First-principles data

Rb3NpO4 (space group P2/c) | DFT (r2SCAN) | electron effective mass along a direction 7° from [001]: 8.4 m0
PuIn2Bi (space group P4/mmm) | r2SCAN+rVV10 | magnitude of m_s(Pu) with SOC: 5.12 Bohr magnetons
La4AuN2 (space group Cmcm) | DFT (r2SCAN) | computed bandgap energy: 0.00 eV
Nb2Pd8Ga (space group Immm) | DFT (r2SCAN) | Drude plasma frequency: 2.99 eV | square root of the mean-square Fermi velocity: 3.55 ×10⁵ m/s | ρ_0λ product: 22.2 ×10⁻¹⁶ Ω m² | minimum plasma energy ħω_p: 1.66 eV | maximum Drude plasma frequency: 3.72 eV | product of resistivity and electron mean free path along the most favourable axis: 14.8 ×10⁻¹⁶ Ω m²
W2Mn5AlB2 (space group P4/mbm) | DFT (r2SCAN) | computed bandgap energy: 0.00 eV
Sr2CaPt7B2 (space group R-3m) | DFT (r2SCAN) | volume-normalized absorption cross section of a small nanosphere in water (400–700 nm): 20 μm²/μm³ | volume-normalized absorption cross section of a small nanosphere in water (700–1350 nm): 3.8 μm²/μm³
C16H12O2S2 (space group P21/c) | r2SCAN+rVV10 | absolute value of eQV_zz/h at the sulfur nucleus: 31.1 MHz | S NQR frequency ν_NQR (highest line): 17.8 MHz
ZnMnO2 (space group Pna21) | DFT (r2SCAN) | site-averaged Mn spin moment (incl. induced contributions): 4.89 Bohr magnetons